Calculated properties

formula	symmetry	system	functional	remark	surface formation energy [J m-2]	experiment
ScZnInO4	R3m	(11-20) facet, 8.5 Å thick film	PBE	doubtful: it includes the strain energy of another functional's geometry	1.1	-
MnSb	P63/mmc	(11-20) surface, 8.0 Å film	PBEsol	-	1.2	-
B3As2Sb	P3m1	(11-20) surface, 3.5 Å film	r²SCAN	-	1.0	-
GaAlS3	Cc	(0 1 0) facet, 9.6 Å thick film	PET-MAD-S 1.6 (machine-learned potential)	-	0.6	-
Y2Ni2Ge	Immm	(100) surface, 8.2 Å film	r2SCAN+rVV10	doubtful: it includes the strain energy of another functional's geometry	1.6	-
NiAs-type CrTe	-	(10-10) facet, 14.3 Å thick film	MACE-MPA-0 (machine-learned potential)	-	0.5	-
Fe2CoAu	Pmmm	(1 1 0) facet, 8.7 Å thick film	PET-OMat-S (machine-learned potential)	-	1.5	-
MgAl	R-3m	(11-20) surface, 9.2 Å film	r²SCAN	-	0.7	-
GeSi2N4	P21/m	(0 0 1) facet, 13.6 Å thick film	PET-MAD-S 1.6 (machine-learned potential)	-	2.5	-
Cd2ZnS3	C2	(1 0 0) facet, 6.0 Å thick film	PET-OMat-S (machine-learned potential)	-	0.4	-
HfTiO4	C2/m	(100) surface, 15.2 Å film	WC	doubtful: it includes the strain energy of another functional's geometry	1.1	-
HfMo2Si6	C222	(0 0 1) facet, 6.5 Å thick film	r²SCAN	-	2.2	-
Zn2SeS	P3m1	(11-20) facet, 9.7 Å thick film	Stillinger-Weber (force field)	-	1.0	-
Zr2Fe	I4/mcm	(1 0 1) facet, 6.3 Å thick film	PBEsol	-	2.0	-
rutile VO2	P42/mnm	(100) surface, 6.9 Å film	PBEsol	doubtful	0.8	-
Pt	Fm-3m	(0 0 1) facet, 11.7 Å thick film	PBEsol	doubtful: it includes the strain energy of another functional's geometry	2.3	Pt (Fm-3m): mean surface energy = 2.28 J/m² (solid at melting point)